Simulation summary

Crystal & System & Method & Remark & 0/-1 CTL relative to the In0.5Ga0.5As VBM [eV] & Depth of the (0/-1) level below the In0.5Ga0.5As conduction band minimum [eV] & (0/-1) charge transition level above the a-Al2O3 VBM [eV] & EC − Et (0/-1, a-Al2O3) [eV] \\
\hline
In vacancy near the Al2O3/As-terminated In0.5Ga0.5As(001) interface & 5.4 Å deep in In0.5Ga0.5As at the lower interface 2, As-terminated In0.5Ga0.5As(001)/Al2O3, 4 As neighbours & HSE06 hybrid DFT & one site in one model; a metastable level; this method missed its lab check & 0.08 & 0.44 & 3.67 & 1.77 \\